Computed values

DFT (r2SCAN) gives monoclinic Mg2 S1 Se3 Zn2 (C2, monoclinic) an energy of formation of -1.2 eV/atom.

SCAN+rVV10 predicts that full-Heusler ScPd2Sn has a computed band gap of 0.0 eV. Experimentally, ScPd2Sn (Fm-3m) has a band gap of 0 eV (BiF3 type, a metal, no gap).

DFT (r2SCAN) gives orthorhombic manganese(II) oxide (Cmc21, orthorhombic) a net moment of 0.0 μB/atom.

HISS+SOC gives orthorhombic Li4 Na2 P1 Sb1 (Pmm2, orthorhombic) a computed smallest direct gap of 1.306 eV, a hole mass (harmonic mean over directions) of 0.412 m_e, a shear modulus (Hill average) of 17.17 GPa, a Young's modulus (Hill average) of 41.85 GPa, a Poisson's ratio (Hill average) of 0.219 and a longitudinal speed of sound in a polycrystal of 4.573 km/s.

DFT (PBEsol) predicts that hcp Al (P63/mmc) (+1.6% uniaxial strain along [0001], other dimensions held) (remark: without LO-TO splitting) has a top optical phonon of 301 cm-1.

PET-MAD-S 1.6 (machine-learned potential) gives trigonal Al1 As3 Bi3 In5 (P3m1, trigonal) a lowest optical phonon at the zone centre (negative if imaginary) of 21.95 cm⁻¹.

hybrid DFT (HSE06) predicts that rhombohedral C1 Pt1 V2 (R3m, rhombohedral) has an elastic constant C13 of 184.0 GPa, an elastic constant C33 of 502.6 GPa, an elastic constant C44 of 119.0 GPa, a Poisson's ratio (Hill average) of 0.297, a longitudinal speed of sound in a polycrystal of 6.330 km/s and a transverse speed of sound in a polycrystal of 3.404 km/s.

DFT (LDA) predicts that rhombohedral As1 Cd1 N1 Zr1 (R-3m, rhombohedral) has a computed band gap of 0.0 eV.

DFT (r2SCAN) gives Pb4Sn2S2Te3Se (C2) (remark: doubtful) a mean electron mass of 0.16 m_e.

DFT (LDA) gives tetragonal Ag1 O2 Sr1 (P4/mmm, tetragonal) a lowest optical phonon at the zone centre (negative if imaginary) of 94.48 cm⁻¹.

DFT (PBEsol) gives Au3SiF7 (Cm) a mean distance from the Au site to its first shell of neighbours of 2.617 Å.

r2SCAN+rVV10 predicts that tetragonal As1 La2 Sb1 (P4/mmm, tetragonal) has a volume of 32 Å³/atom.

hybrid DFT (HSE06) gives HgBe4S5 (I-4m2) (-1% uniaxial strain along [110]) a computed band gap of 3.1 eV.

MACE-MPA-0 (machine-learned potential) gives tetragonal Bi1 Br1 Cd4 S1 Te1 (I-4m2, tetragonal) a volume of 27 Å³/atom.

Stillinger-Weber (force field) predicts that wurtzite cadmium selenide (P63mc, hexagonal) ((0001)-plane biaxial strain: -1.5%) has an energy relative to the unstrained cell of 4.552 meV/atom and a mean in-plane stress, positive in tension of -1.786 GPa.

DFT (r2SCAN) gives tetragonal Co1 Zr5 (P4/mmm, tetragonal) ([100]–[001] shear strain: +4.5%) a mean distance to the nearest neighbour of 2.908 Å, a shortest distance from Zr to its first shell of neighbours of 2.680 Å and a longest distance from Zr to its first shell of neighbours of 3.261 Å.

DFT (PBEsol) predicts that YNiGe (P4/nmm) has an energy of formation of -0.8 eV/atom.

r2SCAN+SOC gives Mg2Cd5S7 (R3m) (remark: doubtful: it includes the strain energy of another functional's geometry) an energy of formation of -1.1 eV/atom.

DFT (PBEsol) gives triclinic Au1 H1 Na1 P1 S4 (P1, triclinic) (remark: doubtful: the cell and its end members may not have kept one structure) an energy of mixing from Au2HPS4 and Na2HPS4 in the P1 structure of -0.812 meV/atom.

DFT (PBEsol) predicts that orthorhombic Na2 S3 Si1 (Cmc21, orthorhombic) has a bulk modulus of 30 GPa.

DFT (LDA) predicts that monoclinic Ge1 O8 Sc4 (C2/m, monoclinic) (remark: doubtful) has a hole mass (harmonic mean over directions) of 6.830 m_e.

r2SCAN+rVV10 gives tetragonal Hg4 S2 Se1 Te1 (I-42m, tetragonal) an energy of formation of -0.2 eV/atom.

DFT (r2SCAN) gives rhombohedral Al1 Sb1 Te1 Zn1 (R3m, rhombohedral) ([1-100] axis strained uniaxially by +1%) a volume of 29 Å³/atom.

DFT (r2SCAN) predicts that AgCo7 (P4/mmm) has a lowest optical phonon at the zone centre (negative if imaginary) of 74.32 cm⁻¹.